Calculated properties

| Crystal | System | Theory | Remark | Result |
|---|---|---|---|---|
| Ti at the Ir(111)/3C-SiC(111) coincidence interface with Si-terminated SiC | one solute atom per 0.77 nm², with SiC strained 1.9% and 1.9% to fit a 4:3 surface-cell match at 30° rotation | PBEsol | not checked against measurements; an idealized interface, with no sites tried inside the SiC | segregation energy at the most stable site, relative to a substitutional site in bulk Ir (negative = favorable segregation) -0.25 eV |
| amorphous Ga-Zn oxide (Ga:Zn = 1:2) | Zn atom (bonded to 4 O; 3.99 Å from the defect) at an O vacancy holding two H (charge +2; as one H on metal and a hydroxyl; the missing O was bonded to 1 Ga and 3 Zn; nearest metals Ga at 1.7 Å, Zn at 2.3 Å, Zn at 2.8 Å, Zn at 3.0 Å and Zn at 3.4 Å) | HSE06 on r²SCAN geometries | such values missed their lab check; a learned potential made the glass | QCC C_Q for Zn-67 -7.1 MHz |